Crystal & Symmetry & Functional & Remark & ΔE$_f$ [eV/atom] \\
\hline
Cr1 N7 Ti4 Zr2 & I4/mmm, No. 139 & MACE-MPA-0 (machine-learned potential) & not the ground state & -1.52 \\
Co4 Fe6 Mn3 Ni2 & P-1, No. 2 & PET-OMat-S (machine-learned potential) & - & 0.05 \\
Ta2VW3 & P4/mmm & r2SCAN meta-GGA & - & -0.06 \\
Ag5 Cu1 Sc4 & Cmmm, No. 65 & DFT (PBEsol) & - & -0.28 \\
Nb2AgF12 & P-1 & rVV10 & - & -2.81 \\
Cd2Zn5S5Se2 & R3m & r2SCAN meta-GGA & - & -0.88 \\
Co1 Ni2 Sn4 & R-3m, No. 166 & DFT (PBEsol) & - & -0.19 \\
Cr3Si-type Ta$_3$Pt & - & mBEEF & - & -0.49 \\
Co4Cu & R-3m & DFT-LDA & doubtful: it includes the strain energy of another functional's geometry & 0.07 \\
Nb1 Te5 & Cmcm, No. 63 & HSE06+D3(BJ) & doubtful: it includes the strain energy of another functional's geometry & -0.22 \\
BiSb2GaTe6 & P1 & DFT-LDA & doubtful: it includes the strain energy of another functional's geometry & -0.09 \\
ErMnO3 & Pnma & mBEEF & doubtful: it includes the strain energy of another functional's geometry & -3.01 \\
Cs$_2$PbCl$_6$ (cesium hexachloroplumbate(IV)) & P-3m1, No. 164 & HSE06 hybrid DFT & - & -1.40 \\
Hg8 S6 Se1 Te1 & Pm, No. 6 & PET-OMat-S (machine-learned potential) & - & -0.13 \\
Pb2SnS3 & Imm2 & DFT (PBEsol) & - & -0.53 \\
Cd1 Pb3 Se1 Te3 & Cm, No. 8 & r2SCAN meta-GGA & - & -0.52 \\